First-principles data

Crystal; Symmetry; System; Functional; Mean radial shift ⟨Δr⟩ of the defect's first neighbours (negative if inward) [angstrom]; Largest displacement magnitude among host-lattice atoms [angstrom]
Rh7In; Fm-3m, no. 225; neutral In vacancy (V_In), calculated in a cell of 32 atoms; r2SCAN; -0.086; 0.086